{"formula": "Ti", "sg": "P63/mmc", "case": "Ta on Ti's site at the top of the slip by 1/3[-12-10] on (10-10)", "xc": "r²SCAN", "remark": "not checked against measurements; this method probably overstates the magnetism", "segregation energy at the site closest to the fault plane (negative = bound) [eV]": -0.190}